compound & symmetry & system & functional & remark & result \\
\hline
MnCO3 & P2/c, no. 13 & C-site B, 1/6 substitution & r2SCAN+rVV10 & not the ground state & net spin moment of the cell 29 μB; largest spin moment on one atom 4.377 μB \\
GeS2 & I-42d, no. 122 & Ge-site Pd, 1/10 substitution & r²SCAN & - & net spin moment of the cell 2 μB; largest spin moment on one atom 0.529 μB \\
NbGaF6 & P312, no. 149 & Nb-site Mo, 1/6 substitution & r²SCAN & - & net spin moment of the cell 0.998 μB; largest spin moment on one atom 0.876 μB \\
FeSb2Se4 & P-1, no. 2 & Se-site Br (site 2 of 4), 1/16 substitution & HSE & not the ground state; doubtful: the cells may differ in a second way, such as a distortion that only some of them made, so their differences needn't come from the stated change & net spin moment of the cell 15 μB; largest spin moment on one atom 3.510 μB \\
Sb2AsS2 & C2/m, no. 12 & Sb-site Fe (3-fold site), 1/12 substitution & r2SCAN+rVV10 & - & net spin moment of the cell 5 μB; largest spin moment on one atom 3.534 μB \\
zircon-type ScVO4 & - & vanadium-site Na, 1/8 substitution & GGA-PBEsol & - & net spin moment of the cell 4 μB; largest spin moment on one atom 0.629 μB \\
CuN3C3H4Cl & P-1, no. 2 & neutral native Cu interstitial, supercell size: 24 atoms & rVV10 & - & net spin moment of the cell 1 μB; largest spin moment on one atom 0.174 μB \\
AlSCl & P2_1/m, no. 11 & Al-site Hg, 1/8 substitution & mTASK & - & net spin moment of the cell 0.998 μB; largest spin moment on one atom 0.504 μB \\
MnO2 & Pnnm & neutral F interstitial, 24-atom cell & HSE & - & net spin moment of the cell 1 μB; largest spin moment on one atom 2.882 μB \\
BaFe2P2O8 & R-3, no. 148 & P-site Sb, 1/8 substitution & HLE16 & - & net spin moment of the cell 32 μB; largest spin moment on one atom 3.666 μB \\
Tl4PbTe3 & I4/mcm, no. 140 & Te-site Sb (10-fold site), Sb doping level: 16.7% & r2SCAN+rVV10 & doubtful: the moment doesn't fit the electron count, so bands are partly filled on this k-mesh & net spin moment of the cell 0.666 μB; largest spin moment on one atom 0.248 μB \\
SrAl4O7 & C2/c, no. 15 & Al-site Hg (site 1 of 2), 1/16 substitution & r2SCAN+D4 & - & net spin moment of the cell 1 μB; largest spin moment on one atom 0.186 μB \\
n = 2 Ruddlesden–Popper Sr3Ti2O7 & - & Ti-site Ag, Ag doping level: 10% & r²SCAN & doubtful & net spin moment of the cell 1 μB \\
ordered GaSe0.5S0.5 & - & Se-site I in a sheet, 1/8 substitution & DFT-LDA & - & net spin moment of the cell 0.999 μB; largest spin moment on one atom 0.116 μB \\
CsLiCl2 & P4/nmm & Se substituting for Cl (6-fold site), 1 in 16 & r²SCAN & - & net spin moment of the cell 1 μB; largest spin moment on one atom 0.595 μB \\
thortveitite (Sc2Si2O7) & C2/m, no. 12 & O-site Br (site 3 of 3), 1/21 substitution & AM05 & - & net spin moment of the cell 1 μB; largest spin moment on one atom 0.318 μB \\
Sr2MnZnO2S2 & Cm & neutral Mn vacancy, 32-atom cell & r²SCAN & - & net spin moment of the cell 5 μB; largest spin moment on one atom 3.563 μB \\
RbC2O2 & P-1, no. 2 & C-site As, 1/12 substitution & SCAN & - & net spin moment of the cell 1 μB; largest spin moment on one atom 0.147 μB \\
CsCaMnCl6 & C2, no. 5 & neutral native Cs interstitial, supercell size: 27 atoms & AM05 & - & net spin moment of the cell 13 μB; largest spin moment on one atom 4.461 μB \\
BaNiO3 & P6_3mc, no. 186 & Ni-site Cd, 1/6 substitution & SCAN+rVV10 & - & net spin moment of the cell 1.999 μB; largest spin moment on one atom 0.245 μB \\
calcite-type FeBO3 & - & neutral Fe vacancy, supercell size: 40 atoms & GGA-PBEsol & - & net spin moment of the cell 1.998 μB; largest spin moment on one atom 3.790 μB \\
ordered Cd0.25Hg0.75Se0.75Te0.25 & R3m, no. 160 & neutral Te on the Cd site, supercell size: 32 atoms & r2SCAN+D3(BJ) & doubtful & net spin moment of the cell 0.250 μB; largest spin moment on one atom 0.069 μB \\
K2NaInBr4 & P2/m, no. 10 & Na-site Pb, 1/4 substitution & r2SCAN+rVV10 & - & net spin moment of the cell 1 μB; largest spin moment on one atom 0.395 μB \\
Y2C3N6 & C2/m & Se substituting for N (site 3 of 3), 1 in 18 & DFT-LDA & - & net spin moment of the cell 1 μB; largest spin moment on one atom 0.116 μB \\
MgV2ZrO6 & R3, no. 146 & neutral interstitial F atom, supercell size: 40 atoms & r²SCAN & - & net spin moment of the cell 15 μB; largest spin moment on one atom 1.594 μB \\
SrCu2B2O6 & I4/mcm & Ba substituting for Sr, 1 in 4 & GGA-PBEsol & not the ground state & net spin moment of the cell 8 μB; largest spin moment on one atom 0.605 μB \\
Sr3Fe3Si2SbO14 & P321 & Zn substituting for Fe, 1 in 6 & r2SCAN+rVV10 & not the ground state & net spin moment of the cell 24 μB; largest spin moment on one atom 3.902 μB \\
SrCa5S6 & C2/m, no. 12 & S-site As (site 2 of 2), 1/24 substitution & r2SCAN+rVV10 & - & net spin moment of the cell 1 μB; largest spin moment on one atom 0.557 μB \\
BaSr2CaTe4 & P2/m & Bi substituting for Te (next to 2 Ba, 1 Ca and 3 Sr), 1 in 16 & r²SCAN & - & net spin moment of the cell 1 μB; largest spin moment on one atom 0.506 μB \\
ZrSHCl & R3m, no. 160 & neutral Cl vacancy, supercell size: 28 atoms & rev-vdW-DF2 & - & net spin moment of the cell 1 μB; largest spin moment on one atom 0.133 μB \\
Zr3CoAl3Sn2 & P31m & neutral Al vacancy, 27-atom cell & GGA-PBEsol & - & net spin moment of the cell 0.000 μB; largest spin moment on one atom 0.000 μB \\
Sn5Ge3Si4 & P3m1, no. 156 & Sn-site Sb (site 4 of 5), Sb doping level: 6.67% & HSE03 & doubtful: the moment doesn't fit the electron count, so bands are partly filled on this k-mesh & net spin moment of the cell 0.506 μB; largest spin moment on one atom 0.021 μB \\